Crystal & Symmetry & Functional & Frohlich mass (hole) [m_e] & Frohlich mass (electron) [m_e] \\
\hline
ordered Sc$_{0.25}$Ga$_{0.75}$N & Cm, no. 8 & DFT (r2SCAN) & 1.8 & 0.22 \\
In3GaN4 & Cm & DFT (r2SCAN) & 1.2 & 0.056 \\
sulvanite Cu3NbTe4 & P-43m & DFT (r2SCAN) & 0.48 & 1.0 \\
Ga$_{4}$SiO$_{8}$ & C2/m, no. 12 & DFT (r2SCAN) & 6.3 & 0.32 \\
Ba3SiO5 & I4/mcm & DFT (r2SCAN) & 2.1 & 2.3 \\
ordered InAs$_{0.5}$P$_{0.5}$ & I$\bar{4}$2d, no. 122 & DFT (r2SCAN) & 0.44 & 0.045 \\
BaP$_{4}$Te$_{2}$ & Pnma, no. 62 & DFT (r2SCAN) & 0.76 & 0.58 \\
MgGa$_{2}$SiN$_{4}$ & I$\bar{4}$2m, no. 121 & DFT (r2SCAN) & 1.2 & 0.28 \\
In4As3P & P-43m & DFT (r2SCAN) & 0.39 & 0.027 \\
chalcopyrite CdGeP2 & I-42d & DFT (r2SCAN) & 0.27 & 0.10 \\
Zr$_{2}$TiO$_{6}$ & P4$_{2}$/mnm, no. 136 & DFT (r2SCAN) & 2.0 & 3.5 \\
K$_{2}$PdBr$_{4}$ & P4/mmm, no. 123 & DFT (r2SCAN) & 3.8 & 0.94 \\
InGa3As4 & P-43m & DFT (r2SCAN) & 0.40 & 0.042 \\
ordered CdTe$_{0.25}$Se$_{0.75}$ & Pmm2, no. 25 & DFT (r2SCAN) & 0.55 & 0.092 \\
ordered AlSb$_{0.75}$As$_{0.25}$ & P$\bar{4}$3m, no. 215 & DFT (r2SCAN) & 0.45 & 0.19 \\
Li$_{2}$In$_{2}$SiS$_{6}$ & Cc, no. 9 & DFT (r2SCAN) & 1.2 & 0.42 \\
Lu4Zr3O12 & P1 & DFT (r2SCAN) & 9.5 & 5.1 \\
CuPt-ordered In$_{0.5}$Ga$_{0.5}$P & R3m, no. 160 & DFT (r2SCAN) & 0.42 & 0.11 \\
BaZr(BO$_{3}$)$_{2}$ & R$\bar{3}$, no. 148 & DFT (r2SCAN) & 3.3 & 1.6 \\
B1 SrO & - & DFT (r2SCAN) & 1.6 & 0.55 \\
CuAu-I-type GaSb$_{0.5}$As$_{0.5}$ & - & DFT (r2SCAN) & 0.23 & 0.030 \\
TeSe & P1 & DFT (r2SCAN) & 0.39 & 0.13 \\
ordered Ga$_{0.25}$Al$_{0.75}$N & Pmn2$_{1}$, no. 31 & DFT (r2SCAN) & 1.5 & 0.30 \\
1T-PtS$_{2}$ & - & DFT (r2SCAN) & 0.61 & 0.34 \\
Mg$_{2}$InNbO$_{6}$ & R3, no. 146 & DFT (r2SCAN) & 2.5 & 1.4 \\
ErBiSe3 & P21/m & DFT (r2SCAN) & 0.74 & 0.79 \\
3R-WS$_{2}$ & - & DFT (r2SCAN) & 0.67 & 0.59 \\
chalcopyrite AgAlTe$_{2}$ & - & DFT (r2SCAN) & 0.42 & 0.14 \\